DFT results

Formula & Space group & Theory & Remark & Static k value & lab value \\
\hline
rhombohedral zinc silicon nitride & R3m & DFT-PBE & doubtful & 11.3 & - \\
rhombohedral K2TaNbO6 & R3m & DFT-PBE & - & 49.1 & KTa0.50Nb0.50O3 (alloy): static permittivity 290 (at 12.5 GHz, 350 nm film on R-plane sapphire, resonant cavity) \\
CdSnO3 & C2/m & DFT-PBE & doubtful & 14.3 & - \\
Zn4Se3S & P-43m & DFT-PBE & - & 10.5 & - \\
anatase-type tin dioxide & I41/amd & DFT-PBEsol & - & 9.5 & SnO2 (cassiterite, P42/mnm): static permittivity 14 (natural mineral grains) \\
rhombohedral In2AlGaS6 & R3 & DFT-PBEsol & doubtful & 21.7 & - \\
Al4SbAs3 & P-43m & DFT-PBE & doubtful & 12.5 & - \\
Li4H8O4BrCl3 & Pm & DFT-PBEsol & - & 9.7 & - \\
trigonal Cu2ScGaO4 & P-3m1 & DFT-PBEsol & - & 12.0 & - \\
rhombohedral ordered Al0.5Ga0.5F3 & R-3 & DFT-PBE & - & 5.8 & - \\
ellisite (Tl3AsS3) & R3m & DFT-PBE & - & 21.3 & - \\
ScInO3 & R3c & DFT (LDA) & - & 15.6 & - \\